First-principles data

BaGdCuSe2S in Cmcm, no. 63
functional: r2SCAN+rVV10
E(VB) − E(VB−1) in the spin channel of the valence-band maximum: 0.05 eV

Pd(NO3)2·2H2O in P21/c
functional: r2SCAN+rVV10
energy separation between the two highest valence bands: 0.00 eV

LaY3V4O16 in C222
functional: r²SCAN
energy separation between the two highest valence bands: 0.01 eV

GaVSe3 in P2_1/m, no. 11
functional: r2SCAN+rVV10
average vanadium spin moment with its induced spin polarisation included: 2 Bohr magnetons

LiTl2ScBr6 in P2_1/c, no. 14
functional: r2SCAN+rVV10
Vzz(Sc): -0.165 ×10²¹ V/m²
(Vxx − Vyy)/Vzz at the Sc site: 0.80
magnitude of the Sc quadrupole coupling constant: 0.878 MHz
highest Sc NQR frequency: 0.175 MHz

Rb2PbHgF6 in Fm-3m
functional: r2SCAN with spin–orbit coupling
spin-splitting energy ΔE (VB): 0.00 meV
coefficient α of the SOC-induced valence-band spin splitting: 0.00 eV Å
spin splitting ΔCB: 0.00 meV
conduction-band spin-splitting constant α: 0.00 eV Å

TaNbMo2 in Fm-3m, no. 225
functional: r²SCAN
optical dielectric constant (real part, 633 nm): -3.2
imaginary dielectric function ε2(633 nm): 18

AgInAl4Se8 in C2, no. 5
functional: r2SCAN+rVV10
elastic constant C46: 0.3 GPa